Computed values

| crystal | system | theory | remark | thermochemical reaction threshold ΔE(0 K) [eV] |
|---|---|---|---|---|
| polar dissociation of an isolated MoHF4 molecule to MoHF3⁺ and F⁻ by electron impact | - | PBE0-D3(BJ)//ωB97X-D3(BJ) | not checked against measurements | 10.05 |
| gas-phase dissociative electron attachment e⁻ + CH2FCH=CH2 → CH2FCCH2⁻ (as loosely held pieces) + H | parent molecule: 3-fluoropropene | r2SCAN-D4//ωB97X-D3(BJ) | not checked against measurements | 2.34 |
| the gas-phase dissociative ionization e⁻ + CuCp(PF3) → CuCp + PF3⁺ + 2 e⁻ | - | r2SCAN-D4//ωB97X-D3(BJ) | not checked against measurements | 13.42 |
| gas-phase dissociative electron attachment e⁻ + ZnHPh → ZnPh + H⁻ | - | B2GP-PLYP-D3(BJ)//ωB97X-D3(BJ) | not checked against measurements | 2.77 |
| gas-phase ion-pair formation e⁻ + HfCl3(OSiMe3) → HfCl2(OSiMe3)⁺ (rearranged) + Cl⁻ + e⁻ | - | PBE0-D3(BJ)//ωB97X-D3(BJ) | not checked against measurements | 8.18 |
| gas-phase dissociative ionization e⁻ + Hf(NMe2)(OEt) → Hf(OEt)⁺ + NMe2 + 2 e⁻ | - | B2GP-PLYP-D3(BJ)//ωB97X-D3(BJ) | not checked against measurements | 9.92 |
| gas-phase ion-pair formation e⁻ + Ni(MeCp)(OH) → Ni(MeCp)⁺ + OH⁻ + e⁻ | - | B2GP-PLYP-D3(BJ)//ωB97X-D3(BJ) | not checked against measurements; a ground state's spin is unsure | 9.03 |
| gas-phase ion-pair formation e⁻ + As(OMe) → As⁻ + OCH3⁺ (rearranged) + e⁻ | - | PBE0-D3(BJ)//ωB97X-D3(BJ) | not checked against measurements | 9.20 |
| gas-phase dissociative ionization e⁻ + Mo(O)Et → MoO⁺ + C2H5 + 2 e⁻ | - | CCSD(T)//ωB97X-D3(BJ) | not checked against measurements; some of this molecule's thresholds have a large triples correction; a ground state's spin is unsure | 10.15 |
| polar dissociation of an isolated MoF3Cl molecule to MoF2Cl⁺ and F⁻ by electron impact | - | B2GP-PLYP-D3(BJ)//ωB97X-D3(BJ) | not checked against measurements | 10.40 |
| gas-phase dissociative ionization e⁻ + MgH(OMe) → Mg(OMe)⁺ + H + 2 e⁻ | - | CCSD(T)//ωB97X-D3(BJ) | not checked against measurements | 10.29 |
| the gas-phase dissociative electron attachment e⁻ + TiCpH → TiH⁻ + Cp | - | r2SCAN-D4//ωB97X-D3(BJ) | not checked against measurements | 3.62 |
| gas-phase electron-impact dissociative ionization e + IrOF → IrF⁺ + O + 2e | - | r2SCAN-D4//ωB97X-D3(BJ) | not checked against measurements; includes a large, rough spin-orbit shift | 15.54 |
| the gas-phase dissociative electron attachment e⁻ + InHFCl → InHCl⁻ + F | - | B2GP-PLYP-D3(BJ)//ωB97X-D3(BJ) | not checked against measurements | 2.56 |
| gas-phase dissociative ionization e⁻ + Bi(NMe2)2 → Bi(NMe2) + NMe2⁺ + 2 e⁻ | - | B2GP-PLYP-D3(BJ)//ωB97X-D3(BJ) | not checked against measurements; a ground state's spin is unsure; the ion is taken intact, though it has a lower isomer | 10.28 |
| reaction SiF(NCO)(g) + e⁻ → Si(NCO)⁻(g) + F(g) | - | r2SCAN-D4//ωB97X-D3(BJ) | not checked against measurements | 4.83 |
| AlH(PH3) + H⁻ channel of DEA to gaseous AlH2(PH3) | - | CCSD(T)//ωB97X-D3(BJ) | not checked against measurements | 1.66 |
| gas-phase dissociative ionization e⁻ + Mo(NtBu)Br2 → MoBr2 + NtBu⁺ (rearranged) + 2 e⁻ | - | ωB97M-V//ωB97X-D3(BJ) | not checked against measurements | 10.79 |
| the gas-phase dissociative electron attachment e⁻ + SnFI3 → SnFI2 + I⁻ | - | PBE0-D3(BJ)//ωB97X-D3(BJ) | not checked against measurements | -0.66 |
| dissociative ionization of gaseous CHFBrI into CHFI + Br⁺ + 2 e⁻ by electron impact | - | B2GP-PLYP-D3(BJ)//ωB97X-D3(BJ) | this method's mean absolute error is over its lab check's limit | 14.36 |
| reaction AlH3(PH3)(g) + e⁻ → AlH2(PH3)⁻(g) + H(g) | - | CCSD(T)//ωB97X-D3(BJ) | not checked against measurements | 2.75 |
| the gas-phase dissociative electron attachment e⁻ + CoBr(CO)2 → Co(CO)2⁻ + Br | - | PBE0-D3(BJ)//ωB97X-D3(BJ) | not checked against measurements; a ground state's spin is unsure | 2.52 |
| ionizing electron–IrF(CO)2 collision producing IrF(CO) + CO⁺ + 2e in the gas phase | - | ωB97M-V//ωB97X-D3(BJ) | not checked against measurements; includes a large, rough spin-orbit shift | 16.47 |
| gas-phase dissociative ionization e⁻ + Sn(OH)(Me-amd) → Sn(Me-amd) + OH⁺ + 2 e⁻ | Me-amd: N,N'-dimethylacetamidinato | r2SCAN-D4//ωB97X-D3(BJ) | not checked against measurements | 16.82 |
| gas-phase electron-impact dissociative ionization e + Ge(GeH3)Cl3 → Ge(GeH3)Cl2⁺ + Cl + 2e | - | B2GP-PLYP-D3(BJ)//ωB97X-D3(BJ) | not checked against measurements | 11.28 |
| gas-phase dissociative electron attachment e⁻ + IrMeCl → IrCl + CH3⁻ | - | PBE0-D3(BJ)//ωB97X-D3(BJ) | not checked against measurements; a ground state's spin is unsure | 2.76 |
| gas-phase ion-pair formation e⁻ + SnCl2(PMe3) → SnCl(PMe3)⁺ + Cl⁻ + e⁻ | - | B2GP-PLYP-D3(BJ)//ωB97X-D3(BJ) | not checked against measurements | 6.36 |
| gas-phase electron-impact dissociative ionization e + TiH2F → TiHF⁺ + H + 2e | - | CCSD(T)//ωB97X-D3(BJ) | not checked against measurements | 10.41 |
| gas-phase dissociative ionization e⁻ + B(vinyl)Cl2 → BCl2⁺ + C2H3 + 2 e⁻ | - | r2SCAN-D4//ωB97X-D3(BJ) | not checked against measurements | 12.10 |
| gas-phase ion-pair formation e⁻ + NbMe2 → NbMe⁺ + CH3⁻ + e⁻ | - | ωB97M-V//ωB97X-D3(BJ) | not checked against measurements | 9.36 |
| dissociative ionization channel e⁻ + RuH2(CO)4 → RuH2(CO)3⁺ + CO + 2e⁻ (gas phase, rearranged cation) | - | ωB97M-V//ωB97X-D3(BJ) | not checked against measurements; far from the other functionals | 9.17 |
| dissociative ionization of gaseous CFI into CF + I⁺ + 2 e⁻ by electron impact | - | ωB97M-V//ωB97X-D3(BJ) | - | 12.18 |